At the PBEsol on r²SCAN+rVV10 geometries level, a slab model of the orthorhombic Pca21 Hf₀.₅Zr₀.₅O₂ (001) surface (free-standing, 4 cation layers) (alternating hafnium and zirconium planes, polar c axis, oxygen replaced with fluorine in a 1:2 ratio, 2 O replaced for every 26 Å² of each face, faces designated by the polarization as cut) (remark: not checked against measurements; the film left that phase as it relaxed, and what it became depends on the search) shows an excess energy normalised to surface area, averaged over both sides, taking the crystal and free HF and H₂O at 0 K as zero of -1.369 J/m2, an energy measured from bulk monoclinic (P21/c) and reservoirs of free HF and H₂O at 0 K of -509.0 meV per cation and a vacuum level difference between the polar faces (positive minus negative) of 0.00 eV.

According to LDA on r²SCAN+rVV10 geometries, a free-standing (111) film of 5 cation layers cut from polar orthorhombic (Pca21) ZrO2 (polar axis c, with 2 × (O replaced by NH) on each face per 46 Å² cell) (remark: not checked against measurements; includes the effect of the field from its faces' net charge) has an excess energy normalised to surface area, averaged over both sides, taking the crystal and free NH₃ and H₂O at 0 K as zero of 2.171 J/m2, an energy measured from bulk monoclinic (P21/c) and reservoirs of free NH₃ and H₂O at 0 K of 660.2 meV per cation and an energy per O-to-NH exchange on the clean film by reaction with NH₃ and loss of H₂O (products minus reactants) of 0.910 eV.

At the LDA on r²SCAN+rVV10 geometries level, a vacuum-separated HfO₂ (111) slab containing 5 cation planes and constructed from the nonpolar orthorhombic structure (space group Pbcn) (4.9 × 5.7 × 5.2 Å cell setting, bare surfaces, lateral lattice parameters relaxed, areas from the unrelaxed slab) (remark: not checked against measurements; the film left that phase as it relaxed, and what it became depends on the search) shows a surface excess energy per unit area relative to the parent crystal, averaged over both sides of 0.943 J/m2, a total energy relative to the bulk m-phase (P21/c) of 467.9 meV per cation and a vacuum-level difference ΔE_vac between the two sides (absolute value) of 0.01 eV.